Simulation summary

At the r2SCAN on HSE06 geometries level, N replacing O paired with Hf replacing Zr (N_O–Hf_Zr) in baddeleyite (ZrO2) (charge 0, spin 1/2, on the O site with 3 Zr at a mean 2.09 Å, about C1 symmetry, nucleus: O with 3 Zr at 2.04 to 2.17 Å, 2.79 Å from the atom with the most spin) (remark: this charge is never the stable one) shows an atomic spin population (Voronoi partitioning) of 0.038 electrons.
At the r2SCAN on HSE06 geometries level, Ti replacing Si paired with Ga replacing Si (Ti_Si–Ga_Si) in 4H-SiC in P6_3mc, no. 186 (4H polytype, charge 0, spin 1/2, on the hexagonal site of Si and the quasi-cubic site of Si, about Cs symmetry, nucleus: C with 4 Si at 1.87 to 1.89 Å, 2.99 Å from the atom with the most spin, mean of 2 alike) (remark: probably depends on the cell's size) shows an atomic spin population (Voronoi partitioning) of 0.025 electrons.
At the hybrid DFT (HSE06) level, H at an interstitial site paired with La replacing Zr (H_i–La_Zr) in ordered Hf0.5Zr0.5O2 in Pc, no. 7 (polar orthorhombic phase, Hf and Zr in alternate (001) planes, charge +1, spin 1/2, about C1 symmetry, nucleus: Hf with 7 O at 2.02 to 2.34 Å, 2.08 Å from the atom with the most spin) (remark: a lower, rearranged state exists) shows an atomic spin population (Voronoi partitioning) of -0.012 electrons, a N_s↑ − N_s↓ in the atom's PAW sphere of -0.001 electrons, a l = 1 component of the spin population in the atom's PAW sphere of -0.001 electrons and a d-projected spin magnetization within the atom's PAW sphere of -0.011 electrons.
According to hybrid DFT (HSE06), Al on La's site next to a vacancy of O in hexagonal La2O3 in P-3m1 (charge +1, spin 1/2, on the O site with 6 La at a mean 2.73 Å, about Cs symmetry, nucleus: La with 6 O at 2.34 to 2.77 Å, 3.89 Å from the atom with the most spin, mean of 2 alike) has an atomic spin population (Voronoi partitioning) of 0.151 electrons, a N_s↑ − N_s↓ in the atom's PAW sphere of 0.004 electrons, a l = 1 component of the spin population in the atom's PAW sphere of 0.010 electrons, a d-projected spin magnetization within the atom's PAW sphere of 0.023 electrons and a f-orbital spin population in the atom's PAW sphere of 0.006 electrons.
At the PBEsol on HSE06 geometries level, Zn on Si's site next to interstitial Na in diamond cubic Si in Fd-3m (charge 0, spin 1/2, about Cs symmetry, nucleus: Si with 3 Si at 2.33 to 2.40 Å, 1 Zn at 2.45 Å and 1 Na at 2.73 Å, 4.02 Å from the atom with the most spin, mean of 2 alike) (remark: probably depends on the cell's size) shows an atomic spin population (Voronoi partitioning) of 0.025 electrons.
At the r2SCAN on HSE06 geometries level, H at an interstitial site paired with Al replacing Hf (H_i–Al_Hf) in ferroelectric orthorhombic HfO2 (charge -1, spin 1/2, about C1 symmetry, nucleus: Hf with 7 O at 2.04 to 2.26 Å, 3.22 Å from the atom with the most spin) (remark: this charge is never the stable one; the electron may be partly the host's own) shows an atomic spin population (Voronoi partitioning) of 0.214 electrons.
According to r2SCAN on HSE06 geometries, a substitutional Tc atom (Tc_C) in cubic diamond (C) (charge 0, spin 1/2, about D2d symmetry, nucleus: C with 4 C at 1.51 to 1.56 Å, 2.57 Å from the atom with the most spin, mean of 4 alike) has an atomic spin population (Voronoi partitioning) of 0.025 electrons.
At the DD-PBE0 on HSE06 geometries level, H at an interstitial site paired with Hf replacing Al (H_i–Hf_Al) in θ-Al2O3 in C2/m, no. 12 (charge +1, spin 1/2, on the Al site with 6 O at a mean 1.93 Å, about Cs symmetry, nucleus: Hf with 6 O at 2.02 to 2.22 Å and 1 H at 2.48 Å, part of the defect, 2.48 Å from the atom with the most spin) (remark: this charge is never the stable one) shows an atomic spin population (Voronoi partitioning) of 0.184 electrons.
According to hybrid DFT (HSE06), interstitial O paired with Zr replacing Si (O_i–Zr_Si) in alpha-quartz SiO2 (charge -1, spin 1/2, about C1 symmetry, nucleus: Si with 5 O at 1.66 to 1.79 Å, 1.79 Å from the atom with the most spin) has an atomic spin population (Voronoi partitioning) of -0.013 electrons, a N_s↑ − N_s↓ in the atom's PAW sphere of -0.005 electrons, a l = 1 component of the spin population in the atom's PAW sphere of -0.007 electrons and a d-projected spin magnetization within the atom's PAW sphere of -0.001 electrons.
At the r2SCAN on HSE06 geometries level, Tc replacing Ga in GaP (charge -1, spin 1/2, about C3v symmetry, nucleus: Ga with 4 P at 2.37 Å, 3.81 Å from the atom with the most spin, mean of 6 alike) shows an atomic spin population (Voronoi partitioning) of 0.005 electrons.
At the hybrid DFT (HSE06) level, N replacing O paired with Al replacing Ge (N_O–Al_Ge) in rutile GeO2 in P4_2/mnm, no. 136 (charge +1, spin 1/2, about C1 symmetry, nucleus: Ge with 5 O at 1.84 to 1.92 Å and 1 N at 1.94 Å, 1.94 Å from the atom with the most spin) (remark: this charge is never the stable one) shows an atomic spin population (Voronoi partitioning) of -0.005 electrons, a N_s↑ − N_s↓ in the atom's PAW sphere of -0.004 electrons, a l = 1 component of the spin population in the atom's PAW sphere of -0.007 electrons and a d-projected spin magnetization within the atom's PAW sphere of 0.001 electrons.
At the hybrid DFT (HSE06) level, Ti on Y's site in cubic Y2O3 in Ia-3 (charge 0, spin 1/2, on the Y site with 6 O at a mean 2.28 Å, about S6 symmetry, nucleus: Ti with 6 O at 2.14 to 2.16 Å, part of the defect and with the most spin) shows an atomic spin population (Voronoi partitioning) of 0.920 electrons, a N_s↑ − N_s↓ in the atom's PAW sphere of 0.008 electrons, a l = 1 component of the spin population in the atom's PAW sphere of 0.006 electrons and a d-projected spin magnetization within the atom's PAW sphere of 0.864 electrons.